Calculated properties

Q: What does PBEsol+D3 give for Ca2Al2Te5 (space group No. 164) (remark: doubtful: it includes the strain energy of another functional's geometry)?
A: The energy of formation is -0.87 eV per atom.